Task: estimate the r2SCAN on HSE06 geometries result for a native O interstitial complexed with a native O interstitial (O(i)–O(i)) in quartz (O2Si) [P3221] (charge +1, spin 1/2, about C2 symmetry, nucleus: O with 1 O at 1.16 Å, part of the defect and with the most spin, mean of 2 alike) (remark: in a test radical the isotropic part was over 25% off the all-electron value).
Answer: isotropic part of the ¹⁷O hyperfine tensor -52.9 MHz and b(¹⁷O) in A∥ = a + 2b -88.2 MHz

Q: What does HSE give for Cr on the Hf site (Cr(Hf)) in m-HfO2 (charge -2, spin 2, about C1 symmetry, nucleus: O with 3 Hf at 2.05 to 2.17 Å, 2.76 Å from the atom with the most spin)?
A: The isotropic part of the ¹⁷O hyperfine tensor is -3.93 MHz, the b(¹⁷O) in A∥ = a + 2b is -0.92 MHz, the electric quadrupole interaction constant eQV_zz/h of O-17 is 0.92 MHz, the electric field gradient asymmetry parameter is 0.19, the net unpaired spin inside the atomic Voronoi polyhedron is 0.024 electrons and the integrated s spin density inside the atomic PAW sphere is 0.002 electrons.